Computed values

## CuAl3As2Se2 (No. 115), electrons in the conduction band
HSE06 + spin-orbit coupling results
Seebeck coefficient at 600 K (doping 1e+18 per cm³): -572 μV/K
Seebeck coefficient at 600 K (doping 1e+19 per cm³): -376 μV/K
Seebeck coefficient at 600 K (doping 1e+20 per cm³): -190 μV/K
Seebeck coefficient at 600 K (doping 1e+21 per cm³): -65 μV/K

## Zn2TeS (P-4m2), holes
HSE06 + spin-orbit coupling results
Seebeck coefficient at 600 K (doping 1e+18 per cm³): 503 μV/K
Seebeck coefficient at 600 K (doping 1e+19 per cm³): 314 μV/K
Seebeck coefficient at 600 K (doping 1e+20 per cm³): 173 μV/K
Seebeck coefficient at 600 K (doping 1e+21 per cm³): 110 μV/K

## Pb6S5 (No. 12), free holes
HSE06 + spin-orbit coupling results
Seebeck coefficient at 600 K (doping 1e+18 per cm³): -14 μV/K
Seebeck coefficient at 600 K (doping 1e+19 per cm³): -12 μV/K
Seebeck coefficient at 600 K (doping 1e+20 per cm³): 9 μV/K
Seebeck coefficient at 600 K (doping 1e+21 per cm³): 46 μV/K

## ZnP (Pbca), holes
HSE06 + spin-orbit coupling results
Seebeck coefficient at 600 K (doping 1e+18 per cm³): 544 μV/K
Seebeck coefficient at 600 K (doping 1e+19 per cm³): 346 μV/K
Seebeck coefficient at 600 K (doping 1e+20 per cm³): 160 μV/K
Seebeck coefficient at 600 K (doping 1e+21 per cm³): 45 μV/K

## SrBi2O4 (No. 12), electrons in the conduction band
HSE06 + spin-orbit coupling results
Seebeck coefficient at 600 K (doping 1e+18 per cm³): -602 μV/K
Seebeck coefficient at 600 K (doping 1e+19 per cm³): -404 μV/K
Seebeck coefficient at 600 K (doping 1e+20 per cm³): -208 μV/K
Seebeck coefficient at 600 K (doping 1e+21 per cm³): -53 μV/K

## Li2SnS3 (No. 15), free holes
r2SCAN + spin-orbit coupling results
Seebeck coefficient at 600 K (doping 1e+18 per cm³): 772 μV/K
Seebeck coefficient at 600 K (doping 1e+19 per cm³): 574 μV/K
Seebeck coefficient at 600 K (doping 1e+20 per cm³): 376 μV/K
Seebeck coefficient at 600 K (doping 1e+21 per cm³): 183 μV/K

## BaNiC2 (No. 38), free holes
HSE06 + spin-orbit coupling results
Seebeck coefficient at 600 K (doping 1e+18 per cm³): 592 μV/K
Seebeck coefficient at 600 K (doping 1e+19 per cm³): 406 μV/K
Seebeck coefficient at 600 K (doping 1e+20 per cm³): 224 μV/K
Seebeck coefficient at 600 K (doping 1e+21 per cm³): 97 μV/K

## Pb3Zr2TiO9 (Cm), electrons
r2SCAN + spin-orbit coupling results
Seebeck coefficient at 600 K (doping 1e+18 per cm³): -638 μV/K
Seebeck coefficient at 600 K (doping 1e+19 per cm³): -443 μV/K
Seebeck coefficient at 600 K (doping 1e+20 per cm³): -271 μV/K
Seebeck coefficient at 600 K (doping 1e+21 per cm³): -129 μV/K

## Au3NbTe4 (No. 215), free holes
r2SCAN + spin-orbit coupling results
remark: The undoped crystal's own electrons and holes change the coefficient by 10 μV/K or more up to 10¹⁸ per cm³ at 900 K, and the second set's often at heavier doping and lower temperature too. Those values hang on the gap, and on giving electrons and holes the same relaxation time. r2SCAN usually makes a gap too narrow. HSE06 gives these bands a gap of 1.46 eV
Seebeck coefficient at 600 K (doping 1e+18 per cm³): 524 μV/K
Seebeck coefficient at 600 K (doping 1e+19 per cm³): 330 μV/K
Seebeck coefficient at 600 K (doping 1e+20 per cm³): 165 μV/K
Seebeck coefficient at 600 K (doping 1e+21 per cm³): 96 μV/K

## zinc orthotitanate (Zn2TiO4) (No. 227), electrons in the conduction band
r2SCAN + spin-orbit coupling results
Seebeck coefficient at 600 K (doping 1e+18 per cm³): -876 μV/K
Seebeck coefficient at 600 K (doping 1e+19 per cm³): -678 μV/K
Seebeck coefficient at 600 K (doping 1e+20 per cm³): -479 μV/K
Seebeck coefficient at 600 K (doping 1e+21 per cm³): -280 μV/K

## TeSe4 (Cc), holes
r2SCAN + spin-orbit coupling results
remark: The undoped crystal's own electrons and holes change the coefficient by 10 μV/K or more up to 10¹⁸ per cm³ at 600 K and up to 10¹⁹ at 900 K, and the second set's often at heavier doping and lower temperature too. Those values hang on the gap, and on giving electrons and holes the same relaxation time. r2SCAN usually makes a gap too narrow. HSE06 gives these bands a gap of 1.09 eV
Seebeck coefficient at 600 K (doping 1e+18 per cm³): 592 μV/K
Seebeck coefficient at 600 K (doping 1e+19 per cm³): 432 μV/K
Seebeck coefficient at 600 K (doping 1e+20 per cm³): 236 μV/K
Seebeck coefficient at 600 K (doping 1e+21 per cm³): 58 μV/K

## zinc-blende InSb (F-43m), holes
r2SCAN + spin-orbit coupling results
remark: The undoped crystal's own electrons and holes change the coefficient by 10 μV/K or more up to 10¹⁹ per cm³ at 300 K, up to 10¹⁹ at 600 K and up to 10¹⁹ at 900 K, and the second set's often at heavier doping and lower temperature too. Those values, of which some even have their sign reversed, hang on the gap, and on giving electrons and holes the same relaxation time. r2SCAN can close a real gap. HSE06 gives these bands a gap of 0.12 eV
Seebeck coefficient at 600 K (doping 1e+18 per cm³): -37 μV/K
Seebeck coefficient at 600 K (doping 1e+19 per cm³): 164 μV/K
Seebeck coefficient at 600 K (doping 1e+20 per cm³): 133 μV/K

## behierite (tantalum borate), electrons in the conduction band
HSE06 + spin-orbit coupling results
Seebeck coefficient at 600 K (doping 1e+18 per cm³): -847 μV/K
Seebeck coefficient at 600 K (doping 1e+19 per cm³): -648 μV/K
Seebeck coefficient at 600 K (doping 1e+20 per cm³): -450 μV/K
Seebeck coefficient at 600 K (doping 1e+21 per cm³): -250 μV/K

## NaSnP (No. 186), electrons in the conduction band
r2SCAN + spin-orbit coupling results
remark: The undoped crystal's own electrons and holes change the coefficient by 10 μV/K or more up to 10¹⁸ per cm³ at 900 K, and the second set's often at heavier doping and lower temperature too. Those values hang on the gap, and on giving electrons and holes the same relaxation time. r2SCAN usually makes a gap too narrow. HSE06 gives these bands a gap of 1.04 eV
Seebeck coefficient at 600 K (doping 1e+18 per cm³): -587 μV/K
Seebeck coefficient at 600 K (doping 1e+19 per cm³): -392 μV/K
Seebeck coefficient at 600 K (doping 1e+20 per cm³): -206 μV/K
Seebeck coefficient at 600 K (doping 1e+21 per cm³): -65 μV/K

## beta-AuSe (C2/m), electrons
r2SCAN + spin-orbit coupling results
remark: The undoped crystal's own electrons and holes change the coefficient by 10 μV/K or more up to 10²⁰ per cm³ at 300 K, up to 10²⁰ at 600 K and up to 10²⁰ at 900 K, and the second set's often at heavier doping and lower temperature too. Those values hang on the overlap, and on giving electrons and holes the same relaxation time. r2SCAN can close a real gap. HSE06 gives these bands a gap of 0.15 eV
Seebeck coefficient at 600 K (doping 1e+18 per cm³): -33 μV/K
Seebeck coefficient at 600 K (doping 1e+19 per cm³): -38 μV/K
Seebeck coefficient at 600 K (doping 1e+20 per cm³): -77 μV/K
Seebeck coefficient at 600 K (doping 1e+21 per cm³): -40 μV/K

## Sr2P2S6 (No. 14), electrons in the conduction band
HSE06 + spin-orbit coupling results
Seebeck coefficient at 600 K (doping 1e+18 per cm³): -693 μV/K
Seebeck coefficient at 600 K (doping 1e+19 per cm³): -495 μV/K
Seebeck coefficient at 600 K (doping 1e+20 per cm³): -300 μV/K
Seebeck coefficient at 600 K (doping 1e+21 per cm³): -127 μV/K

## K2PtH4 (No. 136), free holes
r2SCAN + spin-orbit coupling results
remark: The holes are so heavy that they may hop rather than move in bands, which the calculation assumes
Seebeck coefficient at 600 K (doping 1e+18 per cm³): 856 μV/K
Seebeck coefficient at 600 K (doping 1e+19 per cm³): 658 μV/K
Seebeck coefficient at 600 K (doping 1e+20 per cm³): 459 μV/K
Seebeck coefficient at 600 K (doping 1e+21 per cm³): 257 μV/K

## Zr3Pd4Bi2Sb2 (No. 121), free holes
r2SCAN + spin-orbit coupling results
remark: The undoped crystal's own electrons and holes change the coefficient by 10 μV/K or more up to 10¹⁸ per cm³ at 600 K and up to 10¹⁹ at 900 K, and the second set's often at heavier doping and lower temperature too. Those values, of which some even have their sign reversed, hang on the gap, and on giving electrons and holes the same relaxation time. HSE06 gives these bands a gap of 0.78 eV
Seebeck coefficient at 600 K (doping 1e+18 per cm³): 611 μV/K
Seebeck coefficient at 600 K (doping 1e+19 per cm³): 494 μV/K
Seebeck coefficient at 600 K (doping 1e+20 per cm³): 300 μV/K
Seebeck coefficient at 600 K (doping 1e+21 per cm³): 126 μV/K

## BaLaAuTeSe2 (No. 63), free holes
HSE06 + spin-orbit coupling results
Seebeck coefficient at 600 K (doping 1e+18 per cm³): 562 μV/K
Seebeck coefficient at 600 K (doping 1e+19 per cm³): 365 μV/K
Seebeck coefficient at 600 K (doping 1e+20 per cm³): 180 μV/K
Seebeck coefficient at 600 K (doping 1e+21 per cm³): 54 μV/K

## SrAg2O2 (No. 141), electrons in the conduction band
r2SCAN + spin-orbit coupling results
Seebeck coefficient at 600 K (doping 1e+18 per cm³): -596 μV/K
Seebeck coefficient at 600 K (doping 1e+19 per cm³): -398 μV/K
Seebeck coefficient at 600 K (doping 1e+20 per cm³): -204 μV/K
Seebeck coefficient at 600 K (doping 1e+21 per cm³): -54 μV/K

## MgHgZn2Se4 (No. 121), free holes
r2SCAN + spin-orbit coupling results
Seebeck coefficient at 600 K (doping 1e+18 per cm³): 629 μV/K
Seebeck coefficient at 600 K (doping 1e+19 per cm³): 432 μV/K
Seebeck coefficient at 600 K (doping 1e+20 per cm³): 246 μV/K
Seebeck coefficient at 600 K (doping 1e+21 per cm³): 105 μV/K

## double perovskite Ba2YBiO6, electrons in the conduction band
HSE06 + spin-orbit coupling results
Seebeck coefficient at 600 K (doping 1e+18 per cm³): -606 μV/K
Seebeck coefficient at 600 K (doping 1e+19 per cm³): -408 μV/K
Seebeck coefficient at 600 K (doping 1e+20 per cm³): -218 μV/K
Seebeck coefficient at 600 K (doping 1e+21 per cm³): -73 μV/K

## BiGaCl4 (C2/c), electrons
r2SCAN + spin-orbit coupling results
Seebeck coefficient at 600 K (doping 1e+18 per cm³): -659 μV/K
Seebeck coefficient at 600 K (doping 1e+19 per cm³): -461 μV/K
Seebeck coefficient at 600 K (doping 1e+20 per cm³): -264 μV/K
Seebeck coefficient at 600 K (doping 1e+21 per cm³): -76 μV/K

## 3R-molybdenum sulfide selenide, free holes
HSE06 + spin-orbit coupling results
Seebeck coefficient at 600 K (doping 1e+18 per cm³): 549 μV/K
Seebeck coefficient at 600 K (doping 1e+19 per cm³): 352 μV/K
Seebeck coefficient at 600 K (doping 1e+20 per cm³): 168 μV/K
Seebeck coefficient at 600 K (doping 1e+21 per cm³): 58 μV/K